| compound | space group | system | theory | softest optical mode frequency at q = 0 (negative if unstable) [1/cm] |
|---|---|---|---|---|
| ordered HgSe₀.₂Te₀.₈ | #139 | - | PET-OMAD-S (machine-learned potential) | 11.30 |
| ordered Mg₀.₅Hg₀.₅S | #160 | uniaxial [112̄0] strain of -2.4% | DFT-LDA | 41.47 |